w-aluminum nitride, complex formed by a magnesium atom occupying an aluminum lattice site and a germanium atom occupying an aluminum lattice site, charge -1, spin 1/2, about C1 symmetry, nucleus: N with 3 Al at 1.86 to 1.88 Å and 1 Ge at 1.99 Å, 1.99 Å from the atom with the most spin by r2SCAN on HSE06 geometries (remark: this charge is never the stable one; in a test radical the isotropic part was over 25% off the all-electron value) → ¹⁴N isotropic hyperfine coupling constant 77.2 MHz, axial part b of the ¹⁴N hyperfine interaction (A∥ = a_iso + 2b) 6.68 MHz
h-BN [P63/mmc], B on N's site next to interstitial H, at the measured lattice, charge 0, spin 1/2, about Cs symmetry, nucleus: N with 3 B at 1.43 to 1.46 Å, 2.55 Å from the atom with the most spin, mean of 2 alike by DD-PBE0 on HSE06 geometries → ¹⁴N isotropic hyperfine coupling constant 3.71 MHz, axial part b of the ¹⁴N hyperfine interaction (A∥ = a_iso + 2b) 1.37 MHz, ¹⁴N nuclear quadrupole coupling constant -0.49 MHz, integrated spin magnetization in the atom's Voronoi volume 0.022 electrons
hexagonal gallium nitride, complex formed by a manganese atom occupying a gallium lattice site and a fluorine atom occupying a nitrogen lattice site, charge +2, spin 2, about Cs symmetry, nucleus: N with 1 Mn at 1.92 Å and 3 Ga at 1.97 to 1.98 Å, 1.92 Å from the atom with the most spin by HSE06 → ¹⁴N isotropic hyperfine coupling constant -3.15 MHz, axial part b of the ¹⁴N hyperfine interaction (A∥ = a_iso + 2b) -1.64 MHz, ¹⁴N nuclear quadrupole coupling constant 1.01 MHz, asymmetry parameter of the electric-field-gradient (EFG) tensor 0.13, integrated spin magnetization in the atom's Voronoi volume -0.071 electrons, s-orbital spin population in the atom's PAW sphere -0.006 electrons
beta-Si3N4 [P63/m], Mg on Si's site next to Ti on Si's site, charge -1, spin 1/2, about C1 symmetry, nucleus: N with 3 Si at 1.74 to 1.76 Å, 2.86 Å from the atom with the most spin by HSE06 → ¹⁴N isotropic hyperfine coupling constant 5.25 MHz, axial part b of the ¹⁴N hyperfine interaction (A∥ = a_iso + 2b) 4.39 MHz, ¹⁴N nuclear quadrupole coupling constant -1.60 MHz, asymmetry parameter of the electric-field-gradient (EFG) tensor 0.07, integrated spin magnetization in the atom's Voronoi volume 0.075 electrons, s-orbital spin population in the atom's PAW sphere 0.003 electrons